cubic Cs₂PF₆ (space group Fm-3m) by DFT (PBEsol) -> longitudinal sound velocity vl (polycrystalline) 2.578 km s⁻¹, transverse acoustic velocity vT in polycrystalline form 1.262 km s⁻¹, Debye characteristic temperature from elastic data 155.7 K